{"formula": "Cu_3 on H-terminated Ge(100)-(2×1), one H per dimer atom", "case": "lowest heaped or upright form", "xc": "r²SCAN+rVV10", "r_min(Cu-Cu) within the cluster [angstrom]": 2.32, "min. distance to a surface hydrogen atom [angstrom]": 1.62, "overall charge state of the cluster from Bader charge analysis [e]": 0.20, "ms of the cluster (Hirshfeld, net) [Bohr magnetons]": 0.0, "cluster adhesion energy referenced to the unrelaxed gas-phase cluster in its supported shape (positive means bound) [eV]": 3.78}
{"formula": "a 6-atom Cu cluster on bare RuO2(110)", "case": "lowest heaped or upright form", "xc": "DFT-PBEsol", "remark": "the slab's magnetism may be an artefact", "r_min(Cu-Cu) within the cluster [angstrom]": 2.32, "min. distance to a surface oxygen atom [angstrom]": 1.86, "overall charge state of the cluster from Bader charge analysis [e]": 1.50, "ms of the cluster (Hirshfeld, net) [Bohr magnetons]": 0.0, "cluster adhesion energy referenced to the unrelaxed gas-phase cluster in its supported shape (positive means bound) [eV]": 7.88}